{"compound": "Rh4Sc3Ca(0001)", "space_group": "R-3m, No. 166", "system": "top layer a half-occupied layer of Ca, then Rh", "method": "r²SCAN", "half the trace of the surface stress tensor (tensile positive) [N/m]": 1.9}
{"compound": "CoMnB3(001)", "space_group": "Cmcm, No. 63", "system": "top layer CoMnB3, then CoMnB3", "method": "r²SCAN", "half the trace of the surface stress tensor (tensile positive) [N/m]": 3.1}
{"compound": "K3NbS4", "space_group": "Pnma", "system": "(011) surface, ending in S over KS", "method": "r2SCAN+rVV10", "half the trace of the surface stress tensor (tensile positive) [N/m]": -0.2}
{"compound": "Cs2HfI6", "space_group": "Fm-3m", "system": "(331) surface, ending in 2 I (out of CsI3) over CsI (out of CsI3) and Hf", "method": "r2SCAN+rVV10", "half the trace of the surface stress tensor (tensile positive) [N/m]": 0.0}